{"formula": "two-layer pseudowollastonite (CaSiO3)", "sg": "C2/c", "case": "calcium-site sodium (Na_{Ca}) (site 1 of 2), substituted fraction x = 1/6", "xc": "PBEsol", "total magnetic moment per cell [μ_B]": 0.974, "largest local spin magnetic moment μ_spin [μ_B]": 0.077}
{"formula": "CaH12O6Cl2", "sg": "P321", "case": "N substituting for O (3-fold site), 1 in 12", "xc": "r2SCAN", "total magnetic moment per cell [μ_B]": 1}
{"formula": "monoclinic MgP4", "sg": "P2_1/c", "case": "phosphorus-site tin (Sn_{P}) (4-fold site), substituted fraction x = 1/32", "xc": "MS0", "total magnetic moment per cell [μ_B]": 1, "largest local spin magnetic moment μ_spin [μ_B]": 0.318}
{"formula": "α-RbN3", "case": "rubidium-site strontium (Sr_{Rb}), substituted fraction x = 1/8", "xc": "HSE06", "remark": "doubtful", "total magnetic moment per cell [μ_B]": 0.250, "largest local spin magnetic moment μ_spin [μ_B]": 0.009}
{"formula": "SnGeN2", "sg": "Ima2", "case": "Bi substituting for Sn, 1 in 8", "xc": "MS0", "remark": "doubtful", "total magnetic moment per cell [μ_B]": 0.168, "largest local spin magnetic moment μ_spin [μ_B]": 0.025}
{"formula": "rhombohedral Ga3VO7", "sg": "R3m", "case": "gallium-site cadmium (Cd_{Ga}), substituted fraction x = 1/9", "xc": "MGGAC", "total magnetic moment per cell [μ_B]": 0.979, "largest local spin magnetic moment μ_spin [μ_B]": 0.244}
{"formula": "tetragonal LiAlO2", "sg": "I4_1/amd", "case": "aluminum-site zinc (Zn_{Al}), substituted fraction x = 1/10", "xc": "vdW-DF-cx", "total magnetic moment per cell [μ_B]": 1, "largest local spin magnetic moment μ_spin [μ_B]": 0.185}
{"formula": "tetragonal Cs4In2SeCl9", "sg": "I4/mmm", "case": "pair arrangement: intermediate", "xc": "PBEsol", "total magnetic moment per cell [μ_B]": 2, "largest local spin magnetic moment μ_spin [μ_B]": 0.556, "energy change ΔE on forming the pair from isolated defects [eV]": -0.166}
{"formula": "willemite-type Zn2GeO4", "case": "germanium-site gallium (Ga_{Ge}), substituted fraction x = 1/6", "xc": "r2SCAN", "total magnetic moment per cell [μ_B]": 1, "largest local spin magnetic moment μ_spin [μ_B]": 0.269}
{"formula": "tetragonal Ba2CrO3F", "sg": "P4/nmm", "case": "neutral vacant barium site (Vac_{Ba}) (next to 9 O), 28-atom host supercell", "xc": "r2SCAN+rVV10", "total magnetic moment per cell [μ_B]": 10, "largest local spin magnetic moment μ_spin [μ_B]": 2.402}
{"formula": "orthorhombic MnAlF5", "sg": "Cmcm", "case": "manganese-site copper (Cu_{Mn}), substituted fraction x = 1/6", "xc": "r2SCAN", "remark": "doubtful: the moment doesn't fit the electron count, so bands are partly filled on this k-mesh", "total magnetic moment per cell [μ_B]": 25.86, "largest local spin magnetic moment μ_spin [μ_B]": 4.360}
{"formula": "HfTi2VSe8", "case": "selenium-site phosphorus (P_{Se}) (next to 1 Hf and 2 Ti) in a sheet, substituted fraction x = 1/16", "xc": "HSE06", "remark": "doubtful: the cells may be in different spin or electronic states, so their differences needn't come from the stated change", "total magnetic moment per cell [μ_B]": 2, "largest local spin magnetic moment μ_spin [μ_B]": 1.141}
{"formula": "BaTiO3", "sg": "Amm2", "case": "Lu substituting for Ba, 25% Lu", "xc": "HSE06", "remark": "doubtful", "total magnetic moment per cell [μ_B]": 0.250, "largest local spin magnetic moment μ_spin [μ_B]": 0.073}
{"formula": "rhombohedral KYIn2Br6", "sg": "R3", "case": "neutral yttrium on the indium site (Y_{In}) (site 2 of 2), 30-atom host supercell", "xc": "r2SCAN", "total magnetic moment per cell [μ_B]": 2.001, "largest local spin magnetic moment μ_spin [μ_B]": 0.568}
{"formula": "tetragonal Mg3BN3", "sg": "P4/mmm", "case": "magnesium-site copper (Cu_{Mg}) (5-fold site), substituted fraction x = 1/24", "xc": "EV93", "remark": "doubtful", "total magnetic moment per cell [μ_B]": 0.997}
{"formula": "monoclinic BaH2O7Cl2", "sg": "C2/c", "case": "chlorine-site selenium (Se_{Cl}), substituted fraction x = 1/4", "xc": "r2SCAN+D4", "total magnetic moment per cell [μ_B]": 1, "largest local spin magnetic moment μ_spin [μ_B]": 0.215}